MACE-MPA-0 (machine-learned potential) run on Pt₅Sn₂ (P4/mmm, no. 123) finished: Hill shear modulus = 46.02 GPa, Young's modulus E in the Hill approximation = 125.8 GPa, elastic stiffness coefficient c11 = 208.4 GPa, elastic stiffness coefficient c12 = 143.5 GPa, elastic stiffness coefficient c13 = 134.1 GPa, elastic stiffness coefficient c33 = 187.3 GPa
r2SCAN run on AlRuAs (P4/nmm, no. 129) finished: N(E) within ~0.2 eV of E_F = 0.279 states/eV per atom, orientationally averaged unscreened plasma frequency = 3.006 eV, basal-plane Drude plasma energy ħω_p = 2.484 eV, ω_p ∥ c = 3.843 eV, directionally averaged resistivity–mean free path product = 32.72 10⁻¹⁶ Ω m², basal-plane ρλ = 38.96 10⁻¹⁶ Ω m²
r2SCAN+D3(BJ) run on In₃Te₄ (R3̄m, no. 166) finished: min. optical phonon freq. at Γ (imag. as negative) = 19.16 cm⁻¹
HSEsol run on NiAs-type CrS (P6₃/mmc, no. 194), with the lattice vectors of NbS finished: N(E) within ~0.2 eV of E_F = 0.306 states/eV per atom, spin polarisation near the Fermi level = 72.26 %, maximum site-projected spin moment = 3.708 μB; vs measured: unstrained CrS (C2/c): ordered moment = 3.4 μB (for Cr, 77 K)
optB88-vdW run on HfSn₄Se₁₀ (P3̄m1, no. 164) finished: electron effective mass m* = 0.45 m₀
PBEsol run on Ti2ZnSn (P4/mmm) finished: cell volume per atom = 16.6 Å³/atom
HSE06 run on Sr₂Sc₂Si₂PN₅ (P1, no. 1) finished: computed E_g (direct) = 3.366 eV
HSE06 run on Al₃PSb₂ (P3m1, no. 156) finished: computed E_g (direct) = 0.685 eV
PBEsol run on Sc₂SiSe (R3̄m, no. 166) finished: N(E) within ~0.2 eV of E_F = 0.281 states/eV per atom, Fermi velocity averaged over the Fermi surface = 4.802 10⁵ m/s
PBEsol+DMFT run on FeCr₂S₄ (C2/m, no. 12), pressurized to 6 GPa finished: computed energy band gap = 0.00 eV
r2SCAN run on Ti₂Pd₂GeSi (R3m, no. 160) finished: cell volume per atom = 16.9 Å³/atom
HISS+SOC run on Mg₄RhPd₂Au (R3̄m, no. 166), +2% axial strain in the [0001] direction finished: N(E) within ~0.2 eV of E_F = 0.345 states/eV per atom, total energy per atom referenced to zero strain = 3.143 meV/atom, uniaxial stress (tension positive) = 3.046 GPa
GW (G0W0@r2SCAN) run on Ca₂In₃GaTe₈ (Pm, no. 6), under biaxial strain of +3.6% in the (010) plane, other dimensions fixed finished: computed energy band gap = 1.81 eV
WC run on Ag₂AuSn₂ (P3m1, no. 156), pressurized to 3 GPa (remark: doubtful: the cells may differ in a second way, such as a distortion that only some of them made, so their differences needn't come from the stated change) finished: min. optical phonon freq. at Γ (imag. as negative) = 50.72 cm⁻¹
HSE06 run on PbPdPt₂O₆ (Cmmm, no. 65) (remark: without LO-TO splitting) finished: ω_max(Γ) = 717 cm⁻¹
r2SCAN+rVV10+SOC run on In₄Sn₄Bi₃Sb (P4̄3m, no. 215) (remark: doubtful: the cell and its end members may not have kept one structure) finished: E_mix (ref. InSnBi and InSnSb, both F4̄3m) = -2.376 meV/atom